Within ωB97M-V/C-PCM//B3LYP-D4 with no outer waters and a literature proton hydration energy, the aqueous half-reaction [FeF3(H2O)3] + e⁻ ⇌ [FeF3(H2O)2]⁻ + H2O (remark: the same calculation in ωB97M-V/SMD missed its lab check) is found to have an E°_red (vs. SHE) of 0.24 V.